Calculated properties

With r2SCAN + SOC, we obtain for CdF₆Tc (R3̄) a spin-only magnetisation of 0.30 T.

With r2SCAN + SOC, we obtain for C15b HfNi₅ a spin-only magnetisation of 0.22 T.

Calculations on Pt2NiAl (Fm-3m) with r2SCAN + SOC yield a spin-only magnetisation of 0.10 T.

With r2SCAN + SOC, we obtain for SrCoZn (Imma) a spin-only magnetisation of 0.23 T.

With r2SCAN + SOC, we obtain for FeScSi (I4/mmm) a spin-only magnetisation of 0.51 T.

With r2SCAN + SOC, we obtain for CoMn₂Si (Pmmm) a spin-only magnetisation of 0.53 T.

Calculations on Co₉FeTa₂ (P4/mmm) with r2SCAN + SOC yield a spin-only magnetisation of 1.03 T.

Calculations on Cl₄GdLi (I4₁/a) with r2SCAN + SOC yield a spin-only magnetisation of 0.59 T.

With r2SCAN + SOC, we obtain for Co₃Fe₂Si (Cmmm) a spin-only magnetisation of 1.86 T.

With r2SCAN + SOC, we obtain for NH₄CuPO₄·H₂O (Pmn2₁) a spin-only magnetisation of 0.10 T.

With r2SCAN + SOC, we obtain for AuN₂Ni₆Zn (Fm3̄m) a spin-only magnetisation of 0.07 T.

When AlCu2Mn (Fm-3m) is measured, the saturation magnetisation is 0.912 T (low temperature, T to 0 K). With r2SCAN + SOC, we obtain for AlCu₂Mn Heusler alloy (Fm3̄m) a spin-only magnetisation of 0.85 T.

Calculations on CoHfIrZr (F4̄3m) with r2SCAN + SOC yield a spin-only magnetisation of 0.30 T.

With r2SCAN + SOC, we obtain for F₆MgRb₂V (Fm3̄m) a spin-only magnetisation of 0.25 T.

With r2SCAN + SOC, we obtain for CoCuHfZr (F4̄3m) a spin-only magnetisation of 0.07 T.

With r2SCAN + SOC, we obtain for Co3Ir (Pm-3m) a spin-only magnetisation of 1.68 T.

Calculations on HfZrCoRh (F-43m) with r2SCAN + SOC yield a spin-only magnetisation of 0.28 T.

With r2SCAN + SOC, we obtain for TiW (Fd3̄m) a spin-only magnetisation of 0.36 T.

With r2SCAN + SOC, we obtain for F₆In₂MgV (Fm3̄m) a spin-only magnetisation of 0.25 T.

Calculations on AlMnRuV (F4̄3m) with r2SCAN + SOC yield a spin-only magnetisation of 0.23 T.

With r2SCAN + SOC, we obtain for CoIn₄ (Im3̄m) a spin-only magnetisation of 0.16 T.

With r2SCAN + SOC, we obtain for CoCrFe₄ (P4/mmm) a spin-only magnetisation of 1.91 T.

Calculations on TiFe4Rh (F-43m) with r2SCAN + SOC yield a spin-only magnetisation of 1.53 T.

With r2SCAN + SOC, we obtain for FeRuPtAl (F-43m) a spin-only magnetisation of 0.97 T.